First-principles data

r²SCAN molecular dynamics run on rearranged amorphous InGaZnO4 with OH, then modified by adding 1.7 HCl per nm², recoil ejection of GaCl from the surface, T = 0 K, supercell area 1.16 nm², outward normal recoil of the whole GaCl species, with its Ga atom 1.71 Å deeper than the topmost atom and 3 Ga–O bonds to the surface (remark: not checked against measurements; a learned potential made the glass) finished: residual outward E_trans of escaped GaCl(OH)2 (est., E_recoil = 9.543 eV) = 0.77 eV, residual outward E_trans of escaped GaCl(OH)2 (est., E_recoil = 12.25 eV) = 3.47 eV